HSE06 on r2SCAN geometries run on low-density amorphous InGaZnO4 (4.75 g/cm³), O atom (bonded to 1 In, 1 Ga and 2 Zn; 3.39 Å from the defect) at interstitial H (charge +1; as a hydroxyl; nearest metals Zn at 2.3 Å, Zn at 2.4 Å, In at 2.6 Å, Zn at 2.7 Å and Ga at 2.9 Å) (remark: such values missed their lab check; a learned potential made the glass) finished: C_Q (e²qQ/h) of ¹⁷O = -2.88 MHz
r2SCAN+rVV10//rev-vdW-DF2 run on surface reaction Ru(C2H5)(CO)_ads → Ru(C2H5)_ads + CO_ads over Ru(0001) (remark: this method puts whole depositions too far uphill) finished: reaction energy E_rxn, non-interacting separate adsorbates = -0.06 eV
harmonic transition-state theory on r2SCAN+rVV10//rev-vdW-DF2 run on the reaction Ir(C2H4)2(Cp)* → Ir(C2H4)(Cp)* + C2H4* on Ir(211) (remark: the same calculation in rev-vdW-DF2 missed its lab check on barriers; it probably has a faster way to split) finished: log10 kf(200 °C) in s⁻¹ = 8.9, log10 kf(300 °C) in s⁻¹ = 9.9, log10 kf(400 °C) in s⁻¹ = 10.5, log₁₀(k_−1/s⁻¹), reverse step, per site with θ = 1 for each reacting adsorbate, T = 300 °C = -7.3, log10 of the reactive uptake coefficient per gas-surface collision at T = 300 °C = 0.0
r2SCAN+rVV10//rev-vdW-DF2 run on orthorhombic RhSi (Pnma, no. 62), (111) slab, outer planes as cut: Si/Rh/Rh/Si at depths of 0.0/0.8/1.1/1.9 Å, axes: 5.6 × 3.1 × 6.4 Å (remark: not checked against measurements; the surface reconstructs far from this termination) finished: E_vac − EF = 4.87 eV
HSE06-D3(BJ)//r2SCAN+rVV10 run on H-covered AlN(0001) with a 2×2 N-adatom reconstruction, reaction GaH(g) → GaH* (adsorption of a growth species), A = 1.00 nm² per surface cell (remark: not checked against measurements; a bond of the slab itself opens) finished: adsorption energy E_ads (negative if bound) = -2.13 eV
RPBE run on interstitial N at the Σ5 (310)[001] symmetric tilt grain boundary in fluorite NiSi2, area per solute atom of 0.92 nm² (remark: not checked against measurements; the fracture surfaces are metastable; the cut leaves faces that lie above the crystal's plain ones) finished: effect of solute on work of separation, per solute atom, Rice-Wang (positive = cohesion-enhancing, negative = embrittling), without solute rearrangement to other surface sites = 0.34 eV
DFT (PBEsol) run on Sr-Zr co-doped wurtzite GaN with 8.33% Sr and 8.33% Zr on the cation sites, σ = 0, Ga40Sr4Zr4N48 SQS (one configuration), homogeneous P reversal, wurtzite → h-BN-like → inverted wurtzite (remark: the same calculation in r2SCAN+rVV10 missed its lab check; real films switch at far lower fields) finished: Ec,int from the path's maximum slope, forward direction = 32.3 MV/cm, theoretical intrinsic coercivity from the steepest slope of the polarization-reversal path, backward = 28.8 MV/cm
optB86b-vdW run on a 6-layer stack of MoSe2 in AbA BcB AbA BcB AbA BcB stacking, sites lettered from the bottom, anions in capitals (remark: not checked against measurements) finished: mean on-site electrostatic potential of layer 2 with respect to that of layer 1 (layers labeled from the bottom) = -39.5 mV, mean on-site electrostatic potential of layer 3 with respect to that of layer 2 (layers labeled from the bottom) = 47.8 mV, mean on-site electrostatic potential of layer 4 with respect to that of layer 3 (layers labeled from the bottom) = -47.8 mV, mean on-site electrostatic potential of layer 5 with respect to that of layer 4 (layers labeled from the bottom) = 47.8 mV, mean on-site electrostatic potential of layer 6 with respect to that of layer 5 (layers labeled from the bottom) = -58.3 mV
r2SCAN ΔSCF on r2SCAN+rVV10 geometries run on gaseous bis(1-dimethylamino-2-methyl-2-propoxo)tin (Sn(dmamp)2), C atom (bonded to O and 3 C; one of 2 alike), isolated gas-phase molecule finished: C 1s core ionization energy (vacuum-level reference, calibrated using one measured peak) = 291.16 eV, C 1s XPS peak shift in binding energy, referenced to C with 4 bonded H neighbours in CH4 vapour = 0.32 eV, initial-state contribution to the C 1s core-level shift relative to C bonded to 4 H in gas-phase CH4 = 1.72 eV, final-state term of ΔBE(C 1s) vs. gas-phase CH4 (reference C bonded to 4 H) = -1.40 eV
r2SCAN meta-GGA run on alpha-Al2O3 (R-3c), F on O's site next to Mg on Al's site, in its lowest form at each charge (remark: not checked against measurements) finished: relaxation volume of the defect with charge 0 = 4.7 Å^3, slope of the defect formation energy versus biaxial strain in the (001) plane (tensile positive) for charge state 0 = -121 meV/%, lowest slope of formation energy vs. tensile strain among defect orientations, uniaxial stress along [100], charge 0 = -66 meV/%, strain derivative of the defect formation energy for uniaxial stress along [100] (tensile strain positive), charge state 0, maximum over defect orientations = -19 meV/%
r2SCAN ΔSCF on r2SCAN+rVV10 geometries run on amorphous SiO2 with 4.1 OH per nm², surface O atom (bonded to Si, and to Si of the adsorbate; 0.4 Å below the adsorbate-free surface's top heavy atom) beside the adsorbed product of the step O-H* + SiMe3(NEt2) → O-SiMe2(NEt2)* + CH4, coverage 0.69 per nm² (remark: its lab check passed, but had no case like this; one small patch, and a learned potential made the glass; the surface is metastable, as it has a lower form; the product may have lower forms) finished: O 1s BE (vs. E_vac of the adsorbate-free surface, one-point calibration to experiment) = 537.72 eV, EB(O 1s) − EB(substrate O 1s) = -0.48 eV, O 1s initial-state shift vs. the substrate line = -0.44 eV, final-state relaxation term in BE(O 1s) − BE(substrate O 1s) = -0.04 eV
r2SCAN meta-GGA run on In-Ga-O in the amorphous phase (In:Ga at. ratio 1:1), O atom (bonded to 1 In and 2 Ga at 1.80 to 2.05 Å), quenched, defect-free, sample ID 1 (remark: such values missed their lab check; a learned potential made the glass) finished: C_Q (e²qQ/h) of ¹⁷O = 5.73 MHz, quadrupolar asymmetry parameter ηQ = 0.54
LAK on r2SCAN geometries run on amorphous In-Ga oxide (In:Ga = 2:1), Ga atom (bonded to 5 O; 2.42 Å from the defect) at interstitial H (charge -1; as a hydroxyl; nearest metals Ga at 2.4 Å, In at 2.6 Å, In at 2.6 Å, Ga at 2.8 Å and In at 2.9 Å) (remark: such values missed their lab check; a learned potential made the glass; metals trap two of the electrons, and in HSE06 such forms are almost never as stable as charge +1) finished: ⁷¹Ga NMR quadrupolar coupling parameter C_Q = -5.6 MHz
ωB97X-D3(BJ) run on gaseous TeOCl⁺, singlet, cation of: chlorooxotellurium finished: harmonic wavenumber of normal mode 1 of 3 in order of increasing frequency = 230 cm⁻¹, harmonic wavenumber of normal mode 2 of 3 in order of increasing frequency = 462 cm⁻¹, harmonic wavenumber of normal mode 3 of 3 in order of increasing frequency = 996 cm⁻¹
LAK run on O interstitial in an O-enriched TiN(001)/a-HfO2/TiN(001) stack (+5.2 O/nm²), 1.8 angstrom from the electrode's outer atomic plane at interface no. 2, 8.6×10¹³ per square centimetre (remark: one site in one model; the defect moves or rebonds away from this site; includes a wider rearrangement of the stack; only its sign was checked against measurements) finished: ΔΦB,n (> 0 when the effective work function increases) = 0.22 eV
r2SCAN meta-GGA run on Ce-doped m-ZrO2 (P21/c), 12.5 cat% Ce, on a (001) polar-phase template at +2% epitaxial strain, in its own energetically favored orientation, one Zr28Ce4O64 quasirandom configuration (remark: not checked against measurements) finished: εr^S (static, mean) = 21.9, static relative permittivity perpendicular to the film, strain fixed, long and twofold axes in-plane = 24.3, mean optical dielectric constant = 5.06, lowest principal static dielectric constant at constant strain = 19.0, intermediate principal clamped static permittivity ε^S = 22.3, highest principal static k value at fixed strain = 24.3
DFT (PBEsol) run on rock-salt ZrN, S atom occupying a N lattice site (remark: not checked against measurements) finished: ΔEf at a hydrostatic volume change ΔV/V0 = -1.5% = 271 meV, ΔEf at a hydrostatic volume change ΔV/V0 = +1.5% = -265 meV, change in defect formation energy at -2% biaxial strain in the (001) plane = 622 meV, change in defect formation energy at +2% biaxial strain in the (001) plane = -531 meV, ΔEf at -1% strain under uniaxial stress along [100] = 127 meV, ΔEf at +1% strain under uniaxial stress along [100] = -115 meV
binary-encounter-Bethe (BEB) theory on Hartree-Fock orbitals with an ωB97M-V threshold run on gaseous MoCl2, name: molybdenum dichloride (remark: not checked against measurements; Hartree-Fock's electronic state may differ from DFT's) finished: peak electron-impact total ionization cross section (TICS) = 11.1 Å², electron energy at the ionization cross section maximum = 70 eV
scalar-relativistic PBE0 run on an isolated pair of neutral H and Ni atoms, lowest electronic state found, head-on collision, by centre-of-mass energy (remark: not checked against measurements) finished: internuclear separation at closest approach for E = 1000 eV = 0.1566 angstrom, internuclear separation at closest approach for E = 3000 eV = 0.0781 angstrom
DFT-LDA run on 2L-ZrSe2 (antiparallel, AbC AcB → AbC BaC sliding), under a normal load of 1 GPa, stacking sequence read from the bottom, uppercase = anion (remark: not checked against measurements; rough, as the gap is nearly or fully closed) finished: change in the potential step ΔV = V(vacuum above) − V(vacuum below) = -259.3 mV, 2D ferroelectric polarization (half the magnitude of the out-of-plane dipole change per area on switching) = 1.148 pC/m, interlayer slip barrier = 17.74 meV per unit cell, E_barrier/A for interlayer sliding = 1.489 meV Å⁻², maximum shear stress along the interlayer sliding path = 351 MPa
PBEsol + Boltzmann transport with a constant mean free path run on Zr3O (R32), r2SCAN structure (remark: not checked against measurements) finished: relative resistivity change in a transverse magnetic field (orbital effect, averaged over three axes, B times mean free path of 100 T nm) = 3.8 %, relative resistivity change in a transverse magnetic field (orbital effect, averaged over three axes, B times mean free path of 1000 T nm) = 88 %, orbital LMR at B × MFP = 100 T nm (mean of three axes) = 1.5 %, orbital LMR at B × MFP = 1000 T nm (mean of three axes) = 23 %
LAK + Boltzmann transport with a constant mean free path run on orthorhombic TiAs2 (Pnnm, no. 58), geometry optimized at the r²SCAN level, axis convention c < a < b (remark: not checked against measurements) finished: relative resistivity change in a transverse magnetic field (orbital effect, averaged over three axes, B times mean free path of 100 T nm) = 2.6 %, relative resistivity change in a transverse magnetic field (orbital effect, averaged over three axes, B times mean free path of 1000 T nm) = 76 %, orbital LMR at B × MFP = 100 T nm (mean of three axes) = 0.97 %, orbital LMR at B × MFP = 1000 T nm (mean of three axes) = 16 %
scalar-relativistic r2SCAN run on isolated neutral He–Pb diatomic system, lowest-energy state found, μ > 0 for Pb(δ+) polarity finished: electric dipole moment at an internuclear distance of 1.4 Å = -1.52 D, electric dipole moment at an internuclear distance of 1.5 Å = -1.31 D, electric dipole moment at an internuclear distance of 1.6 Å = -1.13 D, electric dipole moment at an internuclear distance of 1.8 Å = -0.82 D, electric dipole moment at an internuclear distance of 2 Å = -0.58 D, electric dipole moment at an internuclear distance of 2.2 Å = -0.40 D
r2SCAN+rVV10 run on wurtzite phase of bulk GaN, at zero stress (remark: not checked against measurements) finished: spontaneous polarization normal to (0001) (counted from the layered hexagonal structure) = 133.9 μC/cm²